Formula  Symmetry  Functional  Formation energy [eV per atom]
TiMoCoNi  F-43m  PBE  -0.05
Ba2PbSnO6  Fm-3m  PBEsol  -2.06